Calculated properties

[r2SCAN] Ca2PdCuAl4 in Amm2: density of states within about 0.2 eV of the Fermi energy = 0.365 states/eV per atom
[PBEsol] BiInF₆ in R3̄, #148 (remark: without LO-TO splitting): highest phonon wavenumber at q = 0 (without LO–TO splitting) = 552 cm-1
[HISS] Hf₂ZrSSe₅ in P3m1, #156: calculated smallest direct gap = 2.241 eV
[PBEsol] Ca₂AgAlTe₄ in I4̄2m, #121: lowest q = 0 optical phonon frequency ν_opt (minus sign if imaginary) = 26.74 cm-1, orientationally averaged electronic relative permittivity εr,∞ = 6.237, mean long-wavelength refractive index = 2.497
[WC] MgPtCu₂ in P4/mmm, #123: density of states within about 0.2 eV of the Fermi energy = 0.209 states/eV per atom, average band velocity magnitude at EF = 8.552 10⁵ m/s
[HISS] TiRu₂Al₃ in P4/mmm, #123: density of states within about 0.2 eV of the Fermi energy = 0.352 states/eV per atom
[r²SCAN-L] WNi2Ag in P4/mmm (remark: doubtful: it includes the strain energy of another functional's geometry): E_f = 0.13 eV/atom
[PET-MAD-S 1.6+D3(BJ) (machine-learned potential)] ordered ZnS₀.₅Se₀.₅ in P3m1, #156, at 1 GPa: κl,avg (300 K) = 19.68 W/mK, phonon thermal conductivity perpendicular to the c-axis at room temperature = 20.96 W/mK, c-axis component of the lattice thermal conductivity tensor at room temperature = 17.14 W/mK, Tr(κL)/3 at room temperature with zero isotopic mass variance = 20.67 W/mK
[r2SCAN] In₄NP₃ in R3m, #160, +1% biaxial strain in the (0001) plane: V/N = 23.4 Å^3/atom
[RPA@r²SCAN] RhIn₂ in Fm3̄m, #225: E_f = -0.34 eV/atom
[PBEsol] ZrZnCuIn in F-43m: lowest q = 0 optical phonon frequency ν_opt (minus sign if imaginary) = 129.2 cm-1, total EPC strength λ = 0.380, average distance an electron travels between collisions at room temperature = 7.228 nm
[HSE06] YbCo2 in Fd-3m: lowest q = 0 optical phonon frequency ν_opt (minus sign if imaginary) = 85.74 cm-1
[PBEsol+DMFT] Sr₂RuH₆ in Fm3̄m, #225: long-time d-shell moment in the paramagnet (maximum over sites) = 0.000 μ_B, max. instantaneous d moment = 1.187 μ_B
[LDA] Cs2NaScH6 in Fm-3m: V/N = 16.5 Å^3/atom
[HSEsol] Ba₂AlAsO₆ in Fm3̄m, #225: calculated band-gap energy = 2.67 eV
[HSE06] CsYRuH₆ in F4̄3m, #216 (remark: without LO-TO splitting): highest phonon wavenumber at q = 0 (without LO–TO splitting) = 1751 cm-1
[HSE06] BaCu2Sn in R-3m: lowest q = 0 optical phonon frequency ν_opt (minus sign if imaginary) = 53.15 cm-1
[HSE06] stannite Cu₂CdSiTe₄, -1% uniaxial strain along [100]: c lattice constant = 11.95 Å, calculated density = 5.727 g/cc, ⟨dNN⟩ = 2.589 Å, shortest bond length from Cu to its first coordination sphere = 2.594 Å, maximum distance from Cu to its first-shell neighbors = 2.595 Å, average strain perpendicular to the loading direction = 0.375 % [experiment: unstrained Cu2CdSiTe4 (tetragonal, I-42m): a = 6.12, c = 11.79 Å, density 5.8811 g/cm³ (calculated from X-ray cell)]
[PBEsol+D3] PbZn3Te2Se2 in Cmm2: CBM effective mass = 0.24 m0
[r2SCAN] TiWCr₂ in Fm3̄m, #225: calculated density = 10.28 g/cc, ⟨dNN⟩ = 2.602 Å, unit-cell parameter a = 6.009 Å, mean Ti-site bond distance (CN = 8) = 2.602 Å
[B3LYP] Zn3SSe2 in I-4m2: calculated smallest direct gap = 2.927 eV
[r2SCAN] Rb₂TiBrCl₅ in I4mm, #107: calculated density = 3.052 g/cc, ⟨dNN⟩ = 2.641 Å, unit-cell parameter a = 7.150 Å, c lattice constant = 10.13 Å, mean nearest-neighbor distance dNN(Br) = 2.537 Å, mean nearest-neighbor distance dNN(Cl) = 2.347 Å
[r2SCAN] SnSi₂C in R3m, #160: frequency of the highest optical mode at Γ in the computed cell = 723.0 cm-1
[HSE06] W₂TiMoSe₈ in Pmm2, #25: calculated band-gap energy = 0.00 eV